[r2SCAN] Pt3PdNi4 [P4mm, no. 99]: formation energy = -0.08 eV/atom
[PBEsol] Mo3CoPt2Ni2 [Pmmm]: cell volume per atom = 13.3 Å³/atom